With DFT-PBE, we obtain for rhombohedral Hf2Ti3O10 (R-3m) a formation energy of -3.0 eV per atom.
Calculations on hexagonal TiSiC2 (P63mc) with DFT-PBE yield a lowest optical phonon at the zone centre (negative if imaginary) of 80.92 cm⁻¹.
Calculations on NbSe2 (P63/mmc) (at 2 GPa) with GFN1-xTB (tight binding) yield a density of states within about 0.2 eV of the Fermi level of 1.387 states/eV per atom.
With rev-vdW-DF2, we obtain for monoclinic HfZrO4 (P21/c) a volume of 13 Å³ per atom.
Experiment gives unstrained NaVO2 (α-NaFeO2 type, R-3m) a = 3.01, c = 16.07 Å (approximate, recalculated lattice parameters). With DFT-PBEsol, we obtain for NaVO2 (R-3m) (-1.5% biaxial strain in the (001) plane) (remark: not the ground state) a lattice constant a of 2.908 Å, a lattice constant c of 16.35 Å, a density of 4.397 g/cm³, a mean distance to the nearest neighbour of 2.096 Å, a shortest distance from Na to its first shell of neighbours of 2.320 Å and a longest distance from Na to its first shell of neighbours of 2.321 Å.
Calculations on tetragonal Pb2TiMoO6 (I4/m) with CHGNet 0.3.0 (machine-learned potential) yield a lowest optical phonon at the zone centre (negative if imaginary) of 17.52 cm⁻¹.
Calculations on monoclinic Si (C2/m) (+0.8% biaxial strain in the (001) plane) with DFT-PBE yield an energy relative to the unstrained cell of 1.309 meV/atom and a mean in-plane stress, positive in tension of 1.222 GPa.
With PBE+D3, we obtain for rhombohedral Li16Sb2N8O (R-3) (at 9 GPa) a hole mass (harmonic mean over directions) of 0.851 m_e.